DFT results

Task: estimate the r2SCAN result for the (10$\bar{1}$0) facet of V$_2$HfB$_6$ (P6/mmm) (4.6 Å film).
Answer: N(E) within ~0.2 eV of E$_F$ 0.473 states/eV per atom

Q: What does HSE06 give for the (10$\bar{1}$0) facet of Cu$_3$SrSi$_2$ (P6$_3$/mmc) (3.5 Å film)?
A: The N(E) within ~0.2 eV of E$_F$ is 0.194 states/eV per atom.

Q: What does PBEsol give for the (100) facet of BiCuO$_3$ (Pnma) (13.2 Å film)?
A: The N(E) within ~0.2 eV of E$_F$ is 0.333 states/eV per atom.

Q: What does PBEsol+SOC give for PdCo$_2$Sc$_3$ (P4/mmm)?
A: The N(E) within ~0.2 eV of E$_F$ is 0.492 states/eV per atom, the largest atomic spin magnetic moment is 0.668 μB and the largest orbital moment magnitude on any atom is 0.035 μB.

Q: What does HSE06 give for the (100) facet of SnLaMg$_2$Ge (I4mm) (6.6 Å film) (remark: doubtful)?
A: The N(E) within ~0.2 eV of E$_F$ is 0.651 states/eV per atom.

Q: What does r2SCAN give for the (110) facet of AlRhRuTi (F$\bar{4}$3m) (10.6 Å film)?
A: The N(E) within ~0.2 eV of E$_F$ is 0.465 states/eV per atom.

Q: What does LDA give for the (001) facet of GaCuV$_2$ (P2$_1$/m) (8.3 Å film)?
A: The N(E) within ~0.2 eV of E$_F$ is 0.822 states/eV per atom.

Q: What does LDA give for a thin film exposing the (10$\bar{1}$0) face of CuNiSr$_2$ (about 7 Å thick (on the ordered crystal's own axes)) (remark: doubtful)?
A: The N(E) within ~0.2 eV of E$_F$ is 0.791 states/eV per atom.